Computed values

At the r2SCAN level, lithiated spinel LiTiO<sub>2</sub> shows a spectrally averaged (700–1350 nm) volume-normalised absorption of a small nanosphere in water of 22.7 μm² per μm³ and a spectrally averaged (400–700 nm) volume-normalised absorption of a small nanosphere in water of 15.0 μm² per μm³.